## TlCu3In6SiTe13 (P1), (101) surface
r2SCAN+rVV10 results
surface energy per unit area: 0.4 J m-2

## CuSi2 (No. 225), (311) surface plane
r2SCAN meta-GGA results
surface energy per unit area: 0.8 J m-2

## Cs2CdSn (No. 84), (100) surface plane
r2SCAN+rVV10 results
surface energy per unit area: 0.3 J m-2

## CuSF (No. 2), (012) surface plane
r2SCAN meta-GGA results
surface energy per unit area: 0.3 J m-2